When K2CaSnO4(31-1) surface in C2/m is calculated with r2SCAN meta-GGA (remark: on (31−1), next to O and Sn), the E_ads(dissociated H2, adjacent fragments, r2SCAN) is -0.54 eV. When Nb2Co2AlSb in P-4m2 is calculated with r2SCAN meta-GGA, the heat of formation is -0.37 eV atom⁻¹. When Fe2Al in P-3m1 is calculated with r2SCAN meta-GGA, the bulk elastic modulus is 155 GPa. When Nb5As6 in P63/mmc is calculated with r2SCAN meta-GGA, the crystallographic density D_x is 7.58 g/cm^3, the cohesive energy E_c is 5.09 eV atom⁻¹ and the Fermi-level density of states is 0.462 per eV per atom. We ran r2SCAN meta-GGA on ordered LaY2Ni2CuSi5Se0.25S0.75 in Pmm2 and found that its average volume per atom is 17.2 A^3/atom. We ran r2SCAN meta-GGA on Sc9Hf4Al7C16 in R3m and found that its magnetic moment is 0.00 μ_B/atom. We ran r²SCAN+rVV10 on RbThIr3Ge3 in P4/nmm and found that its bulk elastic modulus is 35 GPa. We ran G₀W₀@r²SCAN (with r²SCAN's spin-orbit coupling added) on Li2ZnSnTe4 in I-4 and found that its theoretical smallest direct gap from G0W0 with spin-orbit coupling is 2.13 eV and its theoretical offset of the smallest direct gap above the band gap in G0W0 with SOC is 0.16 eV. We ran r2SCAN meta-GGA on Pb2SnO6 in P42/mnm and found that its modulus of rigidity is 64 GPa and its Young's modulus E is 169 GPa. When CaMg3Se4 in P-3m1 is calculated with HSE06 hybrid DFT, the theoretical bandgap is 3.11 eV. When NiPt2(013) surface in Pnma is calculated with r2SCAN meta-GGA, the electron work function is 5.21 eV. When Hf3SiO8 in I-42m is calculated with r2SCAN meta-GGA, the crystallographic density D_x is 9.07 g/cm^3, the signed distance to the hull of all other phases (positive above) is 58 meV per atom and the cohesive energy E_c is 7.44 eV atom⁻¹. When LaFe3Pt2(11-20) surface in P6/mmm is calculated with r2SCAN meta-GGA, the specific surface energy is 1.46 J m⁻². When Sr5V3O13 in P-6 (no spin) is calculated with r²SCAN+U, the theoretical bandgap is 2.51 eV. We ran r²SCAN+rVV10 on TaS(111) surface in P4/nmm and found that its electron work function is 4.11 eV. When the (010) surface of TlV8Se14S2 in Pmm2 is calculated with r2SCAN meta-GGA, the specific surface energy is 0.06 J m⁻². When RuIr3Ga4 in Im-3m is calculated with r2SCAN meta-GGA, the crystallographic density D_x is 14.50 g/cm^3, the signed distance to the hull of all other phases (positive above) is -6 meV per atom, the cohesive energy E_c is 5.35 eV atom⁻¹ and the Fermi-level density of states is 0.17 per eV per atom. When Pr3VO7 in P63 is calculated with r2SCAN meta-GGA, the average volume per atom is 14.5 A^3/atom. We ran r²SCAN+U on NiAl2O4 in Imma and found that its bulk elastic modulus is 208 GPa. We ran r2SCAN meta-GGA on Zn7GeRuMo15O56 in P1 and found that its crystallographic density D_x is 3.47 g/cm^3 and its cohesive energy E_c is 5.20 eV atom⁻¹. When Hg3CdSn4(BO3)8 in R-3 is calculated with r²SCAN+rVV10, averaged at 300 K, the mean hole effective mass m_h* is 2.65 m_0. We ran r2SCAN meta-GGA on Zr4Ni5Sn4(110) surface in P-43m and found that its specific surface energy is 1.83 J m⁻². We ran r²SCAN+rVV10 on Er2NiRhSb2 in P-4m2 (remark: 4f moments left out) and found that its magnetic moment is 0.00 μ_B/atom. When KZr2O2N in R-3m is calculated with r2SCAN meta-GGA, the crystallographic density D_x is 5.51 g/cm^3, the signed distance to the hull of all other phases (positive above) is 112 meV per atom, the cohesive energy E_c is 6.19 eV atom⁻¹ and the Fermi-level density of states is 0.33 per eV per atom.